First-principles data

We ran r2SCAN shifted to the HSE06 gap on CeCdPa2O8 (No. 119) and found that its onset of direct absorption at 1 per μm is 3.52 eV, its calculated onset above band gap is 0.16 eV, its onset of direct absorption at 10 per μm is 3.67 eV, its direct absorption at 589 nm is 0.00 per μm and its efficiency of an ideal solar cell 0.5 μm thick by direct absorption is 1.2 %.
When NaSeF5 (Pnma) is calculated with r2SCAN shifted to the HSE06 gap, the onset of direct absorption at 1 per μm is 7.00 eV, the calculated onset above band gap is 0.03 eV, the onset of direct absorption at 10 per μm is 7.03 eV, the direct absorption at 589 nm is 0.00 per μm and the efficiency of an ideal solar cell 0.5 μm thick by direct absorption is 0.0 %.
When TlBaScF6 (P312) is calculated with r2SCAN shifted to the HSE06 gap, the onset of direct absorption at 1 per μm is 5.74 eV, the calculated onset above band gap is 0.15 eV, the onset of direct absorption at 10 per μm is 5.85 eV, the direct absorption at 589 nm is 0.00 per μm and the efficiency of an ideal solar cell 0.5 μm thick by direct absorption is 0.0 %.
When NaYb(CO3)F2 (No. 62) is calculated with r2SCAN shifted to the HSE06 gap, the onset of direct absorption at 1 per μm is 4.22 eV, the calculated onset above band gap is 0.01 eV, the onset of direct absorption at 10 per μm is 4.25 eV, the direct absorption at 589 nm is 0.00 per μm and the efficiency of an ideal solar cell 0.5 μm thick by direct absorption is 0.0 %.